SrZnGeS4 (space group I-4) was studied in HSE, where its CBM effective mass equals 0.53 m₀.